First-principles data

| formula | space group | functional | remark | ΔE<sub>mix</sub> vs. C2/m Zr<sub>2</sub>VTe<sub>6</sub> and C2/m Hf<sub>2</sub>VTe<sub>6</sub> [meV atom⁻¹] |
|---|---|---|---|---|
| HfZrVTe<sub>6</sub> | #8 | r²SCAN+D3(BJ) | doubtful: it includes the strain energy of another functional's geometry | -30.39 |